Computed values

CoGa2 (P4/mmm); DFT (r2SCAN); shear modulus μ 72 GPa; modulus of elasticity 182 GPa
Rh3Pt5Zn4 (P4/mmm); DFT (r2SCAN); shear modulus μ 90 GPa; modulus of elasticity 237 GPa
O4 Re1 Ru1 (P21, #4); DFT (r2SCAN); shear modulus μ 108 GPa; modulus of elasticity 285 GPa
Fe10 Ni7 O24 (P3m1, #156); DFT (r2SCAN); shear modulus μ 62 GPa; modulus of elasticity 166 GPa
Co2 Hf2 Pd13 Ti3 (P4/mmm, #123); DFT (r2SCAN); shear modulus μ 94 GPa; modulus of elasticity 243 GPa
C2 Cu1 F12 Fe2 O4 Sn1 (C2/c, #15); r2SCAN+rVV10; shear modulus μ 25 GPa; modulus of elasticity 65 GPa
ScBeCF (P63mc); DFT (r2SCAN); shear modulus μ 99 GPa; modulus of elasticity 239 GPa
Ca3 Fe2 O14 Si4 (C2/c, #15); r2SCAN+U; shear modulus μ 43 GPa; modulus of elasticity 113 GPa